Compound & Space group & System & Theory & Computed minimum direct band gap [eV] \\
\hline
Sr2AlNbO6 & Fm-3m & +3% biaxial strain in the (001) plane, other dimensions held & DFT-PBEsol & 2.894 \\